monoclinic C2H7FeO8P in P2_1/c was studied in HSE06, where its maximum absolute local magnetic moment on Fe (atomic-sphere integration) equals 3.49 μB. tetragonal MnZnMg2O4 in I-42m was studied in HSE06, where its maximum absolute local magnetic moment on Mn (atomic-sphere integration) equals 4.05 μB. Within HSE06, triclinic CoSbP2O8 in P-1 is found to have a maximum absolute local magnetic moment on Co (atomic-sphere integration) of 2.58 μB. RaVF6 in C2/m was studied in HSE06, where its maximum absolute local magnetic moment on V (atomic-sphere integration) equals 0.78 μB.